compound, space group, case, method, remark, result
K5Te3, I4/m, holes, r²SCAN+SOC, "The undoped crystal's own electrons and holes change the coefficient by 10 μV/K or more up to 10¹⁹ per cm³ at 300 K, up to 10²¹ at 600 K and up to 10²¹ at 900 K, and the second set's often at heavier doping and lower temperature too. Those values, of which some even have their sign reversed, hang on the gap, and on giving electrons and holes the same relaxation time. r2SCAN usually makes a gap too narrow. HSE06 gives these bands a gap of 0.75 eV; The holes are so heavy that they may hop rather than move in bands, which the calculation assumes", Seebeck coefficient at 600 K (doping 1e+18 per cm³) -304 μV/K; Seebeck coefficient at 600 K (doping 1e+19 per cm³) -313 μV/K; Seebeck coefficient at 600 K (doping 1e+20 per cm³) -176 μV/K; Seebeck coefficient at 600 K (doping 1e+21 per cm³) 136 μV/K
trigonal samarium(III) hydride, -, conduction electrons, HSE06, -, Seebeck coefficient at 600 K (doping 1e+18 per cm³) -381 μV/K; Seebeck coefficient at 600 K (doping 1e+19 per cm³) -279 μV/K; Seebeck coefficient at 600 K (doping 1e+20 per cm³) -110 μV/K
melilite-type Ca2O7Si2Zn, -, conduction electrons, r²SCAN+SOC, -, Seebeck coefficient at 600 K (doping 1e+18 per cm³) -490 μV/K; Seebeck coefficient at 600 K (doping 1e+19 per cm³) -294 μV/K; Seebeck coefficient at 600 K (doping 1e+20 per cm³) -121 μV/K
Au3LaO12Sc4, Im-3, conduction electrons, HSE06+SOC, -, Seebeck coefficient at 600 K (doping 1e+18 per cm³) -735 μV/K; Seebeck coefficient at 600 K (doping 1e+19 per cm³) -537 μV/K; Seebeck coefficient at 600 K (doping 1e+20 per cm³) -341 μV/K; Seebeck coefficient at 600 K (doping 1e+21 per cm³) -160 μV/K
WSeS, P-3m1, electrons, HSE06+SOC, -, Seebeck coefficient at 600 K (doping 1e+18 per cm³) -556 μV/K; Seebeck coefficient at 600 K (doping 1e+19 per cm³) -358 μV/K; Seebeck coefficient at 600 K (doping 1e+20 per cm³) -164 μV/K; Seebeck coefficient at 600 K (doping 1e+21 per cm³) -57 μV/K
MgCd4Se5, R3m, holes, HSE06+SOC, -, Seebeck coefficient at 600 K (doping 1e+18 per cm³) 570 μV/K; Seebeck coefficient at 600 K (doping 1e+19 per cm³) 374 μV/K; Seebeck coefficient at 600 K (doping 1e+20 per cm³) 197 μV/K; Seebeck coefficient at 600 K (doping 1e+21 per cm³) 83 μV/K
scandium sesquiselenide, R-3, conduction electrons, HSE06+SOC, -, Seebeck coefficient at 600 K (doping 1e+18 per cm³) -723 μV/K; Seebeck coefficient at 600 K (doping 1e+19 per cm³) -524 μV/K; Seebeck coefficient at 600 K (doping 1e+20 per cm³) -325 μV/K; Seebeck coefficient at 600 K (doping 1e+21 per cm³) -124 μV/K
K3YF6, P21/c, holes, HSE06+SOC, "The holes are so heavy that they may hop rather than move in bands, which the calculation assumes", Seebeck coefficient at 600 K (doping 1e+18 per cm³) 865 μV/K; Seebeck coefficient at 600 K (doping 1e+19 per cm³) 666 μV/K; Seebeck coefficient at 600 K (doping 1e+20 per cm³) 468 μV/K; Seebeck coefficient at 600 K (doping 1e+21 per cm³) 270 μV/K
In4PbSr3, Cmcm, conduction electrons, HSE06+SOC, -, Seebeck coefficient at 600 K (doping 1e+18 per cm³) 3 μV/K; Seebeck coefficient at 600 K (doping 1e+19 per cm³) 3 μV/K; Seebeck coefficient at 600 K (doping 1e+20 per cm³) 1 μV/K; Seebeck coefficient at 600 K (doping 1e+21 per cm³) -17 μV/K
holmium monoarsenide, Fm-3m, conduction electrons, r²SCAN+SOC, "The undoped crystal's own electrons and holes change the coefficient by 10 μV/K or more up to 10²⁰ per cm³ at 300 K, up to 10²¹ at 600 K and up to 10²¹ at 900 K, and the second set's often at heavier doping and lower temperature too. Those values hang on the overlap, and on giving electrons and holes the same relaxation time. r2SCAN can close a real gap. In the DFT code and without spin-orbit coupling, HSE06 gives these bands no gap", Seebeck coefficient at 600 K (doping 1e+18 per cm³) -14 μV/K; Seebeck coefficient at 600 K (doping 1e+19 per cm³) -14 μV/K; Seebeck coefficient at 600 K (doping 1e+20 per cm³) -16 μV/K; Seebeck coefficient at 600 K (doping 1e+21 per cm³) -24 μV/K
LaMoN3, C2/c, holes, r²SCAN+SOC, -, Seebeck coefficient at 600 K (doping 1e+18 per cm³) 798 μV/K; Seebeck coefficient at 600 K (doping 1e+19 per cm³) 599 μV/K; Seebeck coefficient at 600 K (doping 1e+20 per cm³) 402 μV/K; Seebeck coefficient at 600 K (doping 1e+21 per cm³) 209 μV/K
BaGeF6, R-3m, holes, r²SCAN+SOC, -, Seebeck coefficient at 600 K (doping 1e+18 per cm³) 751 μV/K; Seebeck coefficient at 600 K (doping 1e+19 per cm³) 552 μV/K; Seebeck coefficient at 600 K (doping 1e+20 per cm³) 355 μV/K; Seebeck coefficient at 600 K (doping 1e+21 per cm³) 168 μV/K